DFT results

polar orthorhombic HfO2 (Pca21, orthorhombic), fluorine substitutional on oxygen neighboring a carbon substitutional on oxygen, charge state +1, 3-fold coordinated O site, C1 symmetry
functional: PBEsol at r²SCAN's lattice
remark: the structure may be metastable in r2SCAN
C-O bond distance at the defect in the 96-site cell with one k-point: 1.579 Å
average distance between the defect F and its 2 neighbouring Hf atoms in a supercell of 96 lattice sites sampled at a single k-point: 2.177 Å

α-cristobalite SiO2(101) with 4.9 single silanols per nm², C atom (in a molecule with no bond to the surface; bonded to O and 3 C) of intact adsorbed tBuOH, coverage 0.61 per nm²
functional: r²SCAN+rVV10
C-O bond distance: 1.46 Å
C–C bond length: 1.52 Å
height h above the top non-H atom of the adsorbate-free slab: 2.3 Å